formula & symmetry & theory & result \\
\hline
Y$_3$ZrO$_6$ & #148 & HSE06 with spin-orbit coupling & spin splitting at the bottom of the conduction band with the HSE06 hybrid functional 0.000 meV; HSE06+SOC band gap 0.43 eV; HSE06 spin-splitting energy ΔE at the VBM 0.000 meV; HSE06 k-linear spin-splitting coefficient at the VBM 0.00 eV Å; linear-in-k spin-splitting parameter of the conduction band edge from HSE06 0.00 eV Å; direct–fundamental bandgap difference ΔE$_g$ in HSE06 with SOC 0.63 eV \\
Bi$_2$GeO$_5$ & #36 & HSE06 with spin-orbit coupling & spin splitting at the bottom of the conduction band with the HSE06 hybrid functional 52 meV; linear-in-k spin-splitting parameter of the conduction band edge from HSE06 0.28 eV Å; HSE06 Rashba fraction of the CBM spin texture 3 %; fraction of the CBM spin texture along a single axis (HSE06) 68 %; HSE06 overall share of conduction-band-edge spins along a single axis 60 %; valley splitting at the valence band maximum (HSE06) 0.000 meV \\
PbCN2 & R-3m & HSE06 with spin-orbit coupling & spin splitting at the bottom of the conduction band with the HSE06 hybrid functional 0.000 meV; HSE06+SOC band gap 1.66 eV; HSE06 spin-splitting energy ΔE at the VBM 0.000 meV; HSE06 k-linear spin-splitting coefficient at the VBM 0.00 eV Å; linear-in-k spin-splitting parameter of the conduction band edge from HSE06 0.00 eV Å; direct–fundamental bandgap difference ΔE$_g$ in HSE06 with SOC 1.08 eV \\